A15 IrMo$_{3}$, Li$_\text{Ir}$ defect, 1 in 8 by PET-OMat-S (machine-learned potential) => ΔE$_{sub}$ 1.51 eV